| formula | case | theory | remark | stable charge with the Fermi level at the VBM of 4H-SiC [e] | stable charge with the Fermi level at the CBM of 4H-SiC [e] |
|---|---|---|---|---|---|
| V_C near the SiO₂/4H-SiC(1-100) interface | in 4H-SiC, 2.0 Å from interface 1, site coordinated by 4 Si | HISS | one site in one model; shallow levels aren't counted; the defect moves or rebonds away from this site; includes a wider rearrangement of the stack | 2 | -2 |